formula & system & method & remark & result \\
\hline
reaction O$_{2}$* → 2 O* on Ru(10-15) precovered with 1.2 dmbd per nm² & 1.69 nm² cell, dmbd: 2,3-dimethylbutadiene & harmonic transition-state theory on r2SCAN+rVV10//rev-vdW-DF2 & the same calculation in rev-vdW-DF2 missed its lab check on clean surfaces' barriers; any barrier to entering the layer is left out & log10 of the reaction probability per collision from the gas (300 °C, if the layer doesn't block it) 0.0 \\
reaction Rh(C2H4)2(acac)* → Rh(CH3C(O)CHC(CH2)O)(C2H4)2* + H* on Rh(111) precovered with 11.4 Al per nm² & 1.57 nm² cell, acac: acetylacetonate & harmonic transition-state theory on rev-vdW-DF2 & this method missed its lab check on clean surfaces' barriers; the layer has a lower arrangement that the search missed; the barrier may be far too high, as the path may not begin at the reactant's lowest pose; the surface itself rearranges; the search may have missed a lower arrangement of the layer; may be too fast, as any rise to the separated fragments isn't counted & log10 of the reaction probability per collision from the gas (300 °C) 0.0 \\
*HCOOH → *COOH + *H on Ir(211) predosed with fluorine to 12.8 atoms nm⁻² & surface cell area 1.09 nm² & harmonic transition-state theory on rev-vdW-DF2 & this method missed its lab check on clean surfaces' barriers; the layer rearranges into a higher form than its reference, and a lower one may exist; any barrier to entering the layer is left out & log10 of the reaction probability per collision from the gas (300 °C, if the layer doesn't block it) -6.0 \\
dissociation of adsorbed H$_{2}$ into 2 adsorbed H on Si-terminated tetragonal WSi$_{2}$(112) precovered with O at 12.1 atoms/nm² & surface cell area 1.24 nm² & harmonic transition-state theory on r2SCAN+rVV10//rev-vdW-DF2 & the same calculation in rev-vdW-DF2 missed its lab check on clean surfaces' barriers; the barrier may be too high, as the path starts above the reactants' lowest state; the surface itself rearranges; the layer rearranges into a higher form than its reference, and a lower one may exist; may include a further rebuilding of the surface & log10 of the reaction probability per collision from the gas (300 °C, if the layer doesn't block it) -7.5 \\
CoH(PF$_{3}$)$_{4}$* → CoH(PF$_{3}$)$_{3}$* + PF$_{3}$* on H-precovered, Si-terminated CoSi$_{2}$(111) (8.1 H/nm²) & surface cell area 1.49 nm² & harmonic transition-state theory on RPBE//rev-vdW-DF2 & the layer has a lower arrangement that the search missed; only an estimate, as no saddle converged; may be too fast, as any rise to the separated fragments isn't counted & log10 of the reaction probability per collision from the gas (300 °C, if the layer doesn't block it) -27.1 \\
reaction Ti(N(CH3)2)2Cl2* → Ti(N(CH3)2)2Cl* + Cl* on Al-terminated Al3Ti(110) precovered with 2.9 CH3CH(CH2)CH3 per nm² & surface cell area 1.4 nm² & harmonic transition-state theory on rev-vdW-DF2 & this method missed its lab check on clean surfaces' barriers; the barrier may be too high, as the path starts above the reactants' lowest state; the layer rearranges into a higher form than its reference, and a lower one may exist; the search may have missed a lower arrangement of the layer; may be too fast, as any rise to the separated fragments isn't counted & log10 of the reaction probability per collision from the gas (300 °C, if the layer doesn't block it) -5.7 \\
reaction AlH3(N(CH3)3)* → AlH3* + N(CH3)3* on Al-terminated γ-TiAl(110) precovered with 3.7 N(CH3)2 per nm² & surface cell area 1.37 nm² & harmonic transition-state theory on RPBE//rev-vdW-DF2 & the barrier may be far too high, as the path may not begin at the reactant's lowest pose; the layer rearranges into a higher form than its reference, and a lower one may exist; the barrier may be far too high, as the top wasn't joined to the reactant; no saddle, as the path falls straight to the products; may be too fast, as any rise to the separated fragments isn't counted & log10 of the reaction probability per collision from the gas (300 °C, if the layer doesn't block it) -10.6 \\
transfer of one hydrogen atom from CH$_{3}$CH$_{2}$OH* to the surface, leaving CH$_{3}$CHOH*, on Mo(110) initially covered with 2.3 Cp rings/nm² & surface cell area 1.75 nm² & harmonic transition-state theory on optB88-vdW//rev-vdW-DF2 & the same calculation in rev-vdW-DF2 missed its lab check on clean surfaces' barriers; any barrier to entering the layer is left out & log10 of the reaction probability per collision from the gas (300 °C, if the layer doesn't block it) -4.5 \\
reaction Ru(CO)4* → Ru(CO)3* + CO* on Ru/Si-terminated CsCl-type RuSi(110) precovered with 16.5 Ru per nm² & surface cell area 0.97 nm² & harmonic transition-state theory on rev-vdW-DF2 & this method missed its lab check on clean surfaces' barriers; the program warned about an electronic state; may be too fast, as any rise to the separated fragments isn't counted & log10 of the reaction probability per collision from the gas (300 °C) 0.0 \\
AlCl3* dissociation to AlCl2* and Cl* on the Al/Sc-terminated Al3Sc(111) surface with 10.3 preadsorbed Sc atoms per nm² & cell cross-section 1.16 nm^2 & harmonic transition-state theory on rev-vdW-DF2 & this method missed its lab check on clean surfaces' barriers; the surface itself rearranges; the program warned about an electronic state; may be too fast, as any rise to the separated fragments isn't counted & log10 of the reaction probability per collision from the gas (300 °C) 0.0 \\
SiHCl$_{3}$* → SiCl$_{3}$* + H* step on Ni/Si-terminated NiSi(111) carrying 1.9 preadsorbed N,N'-dimethylacetamidinate (Me-amd) ligands per nm² & 1.54 nm² cell, Me-amd: N,N'-dimethylacetamidinate & harmonic transition-state theory on RPBE//rev-vdW-DF2 & the layer rearranges into a higher form than its reference, and a lower one may exist; the search may have missed a lower arrangement of the layer; any barrier to entering the layer is left out; may be too fast, as any rise to the separated fragments isn't counted & log10 of the reaction probability per collision from the gas (300 °C, if the layer doesn't block it) -8.0 \\
elementary step SiHCl$_{3}$* → SiCl$_{3}$* + H* on the Si termination of Mo$_{3}$Si(110) at 8.9 nm⁻² C precoverage & surface cell area 1.35 nm² & harmonic transition-state theory on RPBE//rev-vdW-DF2 & the surface itself rearranges; may include a further rebuilding of the surface; any barrier to entering the layer is left out & log10 of the reaction probability per collision from the gas (300 °C, if the layer doesn't block it) -12.0 \\
the reaction SiH3N(CH3)2* → N(CH3)2* + SiH3* on Si-terminated MnP-type RhSi(011) (axes b < a < c) precovered with 10.1 F per nm² & 1.58 nm² cell & harmonic transition-state theory on optB88-vdW//rev-vdW-DF2 & the same calculation in rev-vdW-DF2 missed its lab check on clean surfaces' barriers; the layer has a lower arrangement that the search missed; the barrier may be far too high, as the path may not begin at the reactant's lowest pose; the surface itself rearranges; counts from the reactant's rearranged layer; the top may be too high, as its layer is in a higher form than the reactant's; may include a further rebuilding of the surface; any barrier to entering the layer is left out; only an estimate, as no saddle converged; may be too fast, as any rise to the separated fragments isn't counted; further bonds break past the saddle & log10 of the reaction probability per collision from the gas (300 °C, if the layer doesn't block it) -0.2 \\
the reaction AlH3(N(CH3)3)* → AlH3* + N(CH3)3* on Al/Ni-terminated NiAl(110) precovered with 3.7 (Cp) per nm² & 1.64 nm² cell & harmonic transition-state theory on RPBE//rev-vdW-DF2 & only an estimate, as no saddle converged; may be too fast, as any rise to the separated fragments isn't counted & log10 of the reaction probability per collision from the gas (300 °C, if the layer doesn't block it) -7.7 \\
HCl* → Cl* + H* on mixed Al/Rh-terminated RhAl(110), O-precovered at 8.9 per nm² & surface cell area 1.01 nm² & harmonic transition-state theory on r2SCAN+rVV10//rev-vdW-DF2 & the same calculation in rev-vdW-DF2 missed its lab check on clean surfaces' barriers; the saddle has no imaginary mode on a rigid slab; the surface itself rearranges; may include a further rebuilding of the surface; any barrier to entering the layer is left out & log10 of the reaction probability per collision from the gas (300 °C, if the layer doesn't block it) 0.0 \\
SiH$_{3}$CH$_{3}$* → CH$_{3}$* + SiH$_{3}$* on F-precovered, Si-terminated TaSi$_{2}$(10-12) (15.7 F/nm²) & surface cell area 1.53 nm² & harmonic transition-state theory on optB88-vdW//rev-vdW-DF2 & the same calculation in rev-vdW-DF2 missed its lab check on clean surfaces' barriers; the layer has a lower arrangement that the search missed; the barrier may be too high, as the path starts above the reactants' lowest state; the surface itself rearranges; counts from the reactant's rearranged layer; the top may be too high, as its layer is in a higher form than the reactant's; the search may have missed a lower arrangement of the layer; may include a further rebuilding of the surface & log10 of the reaction probability per collision from the gas (300 °C, if the layer doesn't block it) -16.2 \\